First-principles data

Within HSE06 on r2SCAN geometries, an O atom (bonded to 1 Ga and 2 Zn at 1.81 to 1.99 Å) in a-InGaZnO4 at a low density of 4.75 g/cm³ (sample 6, generated by quenching, no defect introduced) (remark: such values missed their lab check; a learned potential made the glass) is found to have an oxygen-17 quadrupolar coupling C_Q of 5.58 MHz.